compound & case & method & mean Bader charge on Mg atoms [e] & mean Bader charge on Hf atoms [e] & mean Bader charge on Zr atoms [e] & mean Bader charge on O atoms [e] \\
\hline
Mg-doped monoclinic Hf$_{0.5}$Zr$_{0.5}$O$_2$ (P21/c) with Mg on 3.12% of cation sites and charge-compensating vacancies on 1.56% of O sites & film constrained in plane to the (111) net of the polar phase, biaxially strained by +3%, own lowest-energy orientation, alloy modeled by one Zr$_{16}$Hf$_{15}$MgO$_{63}$ SQS & r2SCAN+rVV10 & 1.77 & 2.72 & 2.68 & -1.36 \\